Calculated properties

When O on C's site with added H near the interface of nitrided SiO2 on the polar faces of 4H-SiC (3.3 Å into the 4H-SiC from interface 1, the Si face, (0001), of 4H-SiC against nitrided SiO2) is calculated with r²SCAN (remark: one site in one model; not checked against measurements), the energy gain on capture of a free H atom (positive if bound) without change of the charge state +2 is -0.55 eV, the energy gain on capture of a free H atom (positive if bound) without change of the charge state +1 is 2.37 eV, the energy gain on capture of a free H atom (positive if bound) without change of the charge state 0 is 1.97 eV, the binding energy with respect to free atomic hydrogen (positive when bound) for EF at the valence band edge of 4H-SiC is 0.89 eV, the H binding energy Eb (free-atom reference, positive if bound, EF at 4H-SiC midgap) is 2.19 eV and the binding energy with respect to free atomic hydrogen for a Fermi level at the 4H-SiC conduction-band edge (positive means favourable) is 1.97 eV.